First-principles data

compound  functional  remark  binding energy to the surface (negative if bound) [eV]  formation energy relative to CH4(g), H2O(g) and H2(g) [eV]
adsorbed CH3CH(CH3)OH on Ir(111)  optB88-vdW//rev-vdW-DF2  the same calculation in rev-vdW-DF2 missed its lab check  -0.91  1.21